| compound | symmetry | case | functional | remark | dilatation ΔV/V [%] |
|---|---|---|---|---|---|
| CrCo4Ga3 intermetallic | P4/mmm | external pressure of 12 GPa | GGA-PBEsol | - | -4.956 |
| Mn2Fe3Al4 intermetallic | P-3m1 | external pressure of 8 GPa | GGA-PBEsol | - | -4.269 |
| Sc2Hf5ZrN8 | I4/mmm | at 6 GPa | r²SCAN | - | -2.114 |
| Zr3Pd4In2 | P-3m1 | at 6 GPa | r²SCAN | - | -3.993 |
| TaTi3Si4C8 | R3m | external pressure of 2 GPa | r²SCAN | - | -1.006 |
| Ba2GaO3Br | P4/nmm | external pressure of 3 GPa | HSE | - | -7.715 |
| Fe3Ni5 intermetallic | P4/mmm | external pressure of 3 GPa | r²SCAN | - | -1.418 |
| Mn3Si2Te6 | P-31c | external pressure of 4.5 GPa | GGA-PBEsol | not the ground state | -13.81 |
| Cr2MoSe4Te2 | P3m1 | external pressure of 1.5 GPa | r2SCAN+rVV10 | not the ground state; doubtful | -3.601 |
| Ga4Al4Se7S | P3m1 | at 1.5 GPa | HSE06+D3 | - | -5.543 |
| tantalum tungsten boride (Ta3WB3) | R3m | external pressure of 6 GPa | r²SCAN | - | -2.304 |
| HfFe4Al8 intermetallic | I4/mmm | external pressure of 5 GPa | GGA-PBEsol | - | -3.145 |
| MnFe2Al4 intermetallic | R-3m | external pressure of 20 GPa | GGA-PBEsol | doubtful | -11.15 |
| alpha-NbO2 | I41/a | at 3 GPa | HSE | - | -1.145 |
| Ni8CuAu3 | P-6m2 | at 3 GPa | GGA-PBEsol | - | -1.488 |
| cadmium tin selenide (CdSn4Se5) | I4/m | external pressure of 3 GPa | r²SCAN | - | -5.050 |